Simulation summary

We ran SevenNet-l3i5+D3(BJ) (machine-learned potential) on Al2In3P2As3 (R3m) and found that its bulk modulus is 63 GPa.

When BiSbSeTe2 (R3m) is calculated with PET-OMat-S+D3(BJ) (machine-learned potential), the bulk modulus is 44 GPa.

When Se3S (Im-3m) is calculated with LDA, the bulk modulus is 90 GPa.

We ran PET-OMat-S (machine-learned potential) on NiMnS2 (R-3m) and found that its bulk modulus is 83 GPa.